Computed values

Measurements on TiO2 (rutile, P42/mnm) find an electron affinity of 4 eV (single crystal, vacuum-reduced n-type, derived using Au work function 4.9 eV, Au Schottky barrier height). PBEsol+U predicts that the (100) surface of TiO2(B) [C2/m] (11.5 Å film) has an electron affinity of 4.03 eV.
In the lab, SiO2 (quartz, P3121) shows a mean surface energy of 0.78 J/m² (powder). Vashishta (force field) gives the (0001) face of α-quartz SiO2 (d_slab = 9.2 Å) a surface energy of 0.35 J/m2.
DFT (PBEsol) predicts that Ta2Ga3 [P4/m, #83] has an elastic constant C33 of 199.0 GPa and an elastic constant C44 of 91.84 GPa.
r2SCAN meta-GGA predicts that the point defect Ne_i^× in YNiSb [F-43m, #216] (24-site supercell) has a largest shift of a host atom of 0.084 Å.